According to r2SCAN+rVV10, InGaS$_3$ (P6$_1$) has a volume of 23.3 Å³/atom.

According to r2SCAN meta-GGA, Au2Cd3In (P3m1) has a volume of 22.0 Å³/atom.

According to r2SCAN meta-GGA, Zr$_2$Te$_3$ (C2/m) has a volume of 28.7 Å³/atom.

According to r2SCAN+rVV10, Si2BAs (I-42d) has a volume of 16.1 Å³/atom.